DFT results

Ta₂VO₆ in C2/m, (010) facet, 5.6 Å thin film
functional: CHGNet 0.3.0 (machine-learned potential)
surface energy γ: 0.67 J m⁻²

PdCu₄ in P4₂/m
functional: MS1
density of states within about 0.4 eV of the Fermi energy: 0.324 states/eV per atom

MgHgZn₂Se₂S₂ in Cm
functional: HSE06
density ρ: 5.061 g/cm³
mean nearest-neighbour distance: 2.438 Å
cell parameter a: 15.09 Å
cell parameter along the b axis: 4.050 Å
cell length c: 7.001 Å
angle between the a and c axes of the conventional cell: 117.6 degrees

YZr₄Ru₅ in P4/mmm
functional: HISS
density of states within about 0.2 eV of the Fermi energy: 0.189 states/eV per atom

RuO₃ in P6₃22
functional: r²SCAN
density of states within about 0.2 eV of the Fermi energy: 0.398 states/eV per atom

cubic Y₂O₃, Ru incorporated on the Y sublattice (site 1 of 2), on 1 of 16 sublattice sites
functional: r²SCAN
ΔE_sub: 8.63 eV

V3W3Mo2 in Immm, (010) surface, 10.9 Å film
functional: r²SCAN
mean nearest-neighbour distance: 2.635 Å
height difference between the highest and lowest nuclei in the film: 8.726 Å
minimum nearest-neighbour distance: 2.610 Å

Ag₂AuNTe₄ in P4̄2₁m
functional: PET-MAD-S 1.6 (machine-learned potential)
remark: doubtful: it relaxed to a cell whose proportions differ from the given one's by over 8%
formation enthalpy: 0.32 eV atom⁻¹

FeCu₂Al₄ in I4/mmm
functional: PBEsol
elastic constant C33: 223.3 GPa
elastic constant C44: 88.22 GPa
Poisson's ratio (Hill): 0.257

A15 Nb₃Ge in Pm3̄n
functional: LDA+SOC
density of states within about 0.4 eV of the Fermi energy: 1.142 states/eV per atom

IrRhNi2Al4 in R-3m, (11-20) surface, 8.3 Å film
functional: HSE06
calculated band-gap energy: 0.00 eV

Cu14InGa in P4/mmm, neutral Ga-on-Cu antisite (site 2 of 5), 32-atom cell, from the pure elements
functional: PBEsol
E_f: -0.42 eV